According to B1WC, Ba$_{4}$SeSH$_{4}$ (Cmmm) has an excess enthalpy over a mechanical mixture of I4/mmm Ba$_{2}$SeH$_{2}$ and I4/mmm Ba$_{2}$SH$_{2}$ of 3.831 meV/atom.